First-principles data

| compound | symmetry | functional | result |
|---|---|---|---|
| (0 0 1) NiMnAl4O9 surface | Cc, monoclinic | r2SCAN+U | surface energy 1.79 J/m2 |
| RbNbTeO6 | P-4m2, tetragonal | r2SCAN+rVV10 | calculated band gap 2.04 eV |